Computed values

Q: What does r2SCAN molecular dynamics give for a recoiling Ga atom in GaN (space group P63mc) (wurtzite structure, bonded to 4 N, 192-atom cell at 0 K, kicked along [0.91 -0.22 -0.69 -1], 48° from pointing at a bonded neighbour, on a line that passes 0.9 Å from the N atom 4.5 Å ahead)?
A: The max. KE of any other atom (E_PKA = 29.7 eV) is 4.8 eV.